{"compound": "C₇H₁₂ClCuN₅O₆", "space_group": "P1̄", "method": "r2SCAN+rVV10", "2p orbital population per N atom (occupied states)": 3.4, "nitrogen 2p band centre (filled states only, valence band top at zero) [eV]": -5.73, "1s orbital population per H atom (occupied states)": 0.5, "hydrogen 1s band centre (filled states only, valence band top at zero) [eV]": -6.96, "3p orbital population per Cl atom (occupied states)": 5.6, "chlorine 3p band centre (filled states only, valence band top at zero) [eV]": -2.24}
{"compound": "GaCrSe₃", "space_group": "Pnma", "method": "r2SCAN meta-GGA", "slope of E_g versus pressure [meV/GPa]": 7.0, "calculated hydrostatic deformation potential of the gap (dE_g/dlnV) [eV]": -0.24, "calculated V(∂E_g^dir/∂V) [eV]": -0.22, "logarithmic volume derivative of the magnetic moment": 0.33, "modulus of hydrostatic compression [GPa]": 34.7}
{"compound": "YCoSn3", "space_group": "Cmmm", "method": "r2SCAN meta-GGA", "bulk resistivity times mean free path along the axis where the product is largest [×10⁻¹⁶ Ω m²]": 39.5}
{"compound": "YMgAl", "space_group": "P6̄2m", "method": "r2SCAN meta-GGA", "minimum magnesium–aluminum bond distance d_min [Å]": 2.86, "minimum yttrium–aluminum bond distance d_min [Å]": 3.15}
{"compound": "KYbAsS₄", "space_group": "P2₁/m", "method": "r2SCAN+rVV10", "E_above_hull [meV atom⁻¹]": 53, "cohesive energy (E_coh) [eV/atom]": 3.80, "D_calc [g cm⁻³]": 3.94, "formation enthalpy with spin-orbit coupling [eV/atom]": -1.155}
{"compound": "PrOs₄B₄", "space_group": "P4₂/n", "method": "r2SCAN meta-GGA", "real part of the relative permittivity at 633 nm": 17, "imaginary permittivity ε″ at 633 nm": 19}
{"compound": "V₆WGe", "space_group": "Amm2", "method": "r2SCAN meta-GGA", "DOS at the Fermi level (SOC included) [per eV per atom]": 0.96}
{"compound": "Ca3Cu3Ge", "space_group": "C2/m", "method": "r2SCAN meta-GGA", "formation energy [eV/atom]": -0.25}
{"compound": "InB₄O₇", "space_group": "Pmn2₁", "method": "r2SCAN shifted to the HSE06 gap", "refractive index along the a axis at 589 nm": 1.40, "real part of the refractive index for E ∥ b at 589 nm": 0.56, "refractive index at 589 nm for light polarized along c": 0.81}
{"compound": "CaAu₃", "space_group": "Pmmn", "method": "r2SCAN meta-GGA", "ratio of absorption cross-section to particle volume for a small sphere suspended in water at wavelengths of 400 to 700 nm [μm²/μm³]": 30, "ratio of absorption cross-section to particle volume for a small sphere suspended in water at wavelengths of 700 to 1350 nm [μm²/μm³]": 5.0}
{"compound": "Zr₆IrAu", "space_group": "I4/mmm", "method": "r2SCAN meta-GGA", "average Zr Bader charge [e]": 0.64, "average Ir Bader charge [e]": -2.04, "average Au Bader charge [e]": -1.58}
{"compound": "ZrCo₂Ge₂", "space_group": "I4/mmm", "method": "r2SCAN meta-GGA", "bulk resistivity times mean free path along the axis where the product is largest [×10⁻¹⁶ Ω m²]": 20.6}